First-principles data

Within PBEsol, the band of the C-Si stretch of SiH bonded to C and two Cl (mixed with the skeletal bend at C bonded to four Si; one mode per cell) at the reacting site after the step SiH2Cl2(g) → SiHCl2* + H* (at the two atoms of one dimer (bare Si and bare C)) on adsorbate-free Si(001)-(2x1) (A$_{cell}$ = 2.4 nm²) (remark: not checked against measurements; the product may have lower forms) is found to have an infrared band strength per cell for out-of-plane polarisation of 26 km/mol.
The band of the bend of OH bonded to Hf and Si (one mode per cell) at the reacting site after the step O-HfCl3* + H2O → O-HfCl2(OH)* + HCl (earlier: HfCl4 binds at O-H and loses Cl as HCl) on α-cristobalite SiO2(101) with 4.9 single silanols per nm² (1.6 nm² cell) was studied in r2SCAN+rVV10 (remark: not checked against measurements; the product may have lower forms), where its infrared band strength per cell for out-of-plane polarisation equals 270 km/mol.
Within r2SCAN+rVV10, the band of the antisymmetric Hf-O stretch of O bonded to three Hf (mixed with the Hf-F stretch of F bonded to Hf; skeletal bend at Hf bonded to F and five O; one mode per cell) on amorphous HfO$_2$ with 6.7 F atoms/nm² (A$_{cell}$ = 1.2 nm²) (remark: not checked against measurements; one small patch, and a learned potential made the glass) is found to have an infrared band strength per cell for out-of-plane polarisation of 3.9 km/mol.
The band of the antisymmetric N-H stretch of weakly hydrogen-bonded NH2 bonded to Si (one mode per cell) at the reacting site after the step N-H* + SiMe3Cl → N-SiMe2Cl* + CH4 on NH$_2$/NH-terminated β-Si$_3$N$_4$(0001) (6.0 NH$_2$ nm⁻², 6.0 NH nm⁻²) (A$_{cell}$ = 1.5 nm²) was studied in HSE06-D3(BJ) (remark: not checked against measurements; the product may have lower forms), where its infrared band strength per cell for out-of-plane polarisation equals 19 km/mol.
The band of the bend of OH bonded to two Al (the 3rd highest in wavenumber of 3 such; one mode per cell) at the reacting site after the step O-H* + Hf(OMe)4 → O-Hf(OMe)3* + MeOH on hydroxylated α-Al$_2$O$_3$(0001) slab bearing 15.3 bridging OH per square nanometer of surface (A$_{cell}$ = 1.4 nm²) was studied in r2SCAN+rVV10 (remark: not checked against measurements; the product may have lower forms), where its infrared band strength per cell for out-of-plane polarisation equals 69 km/mol.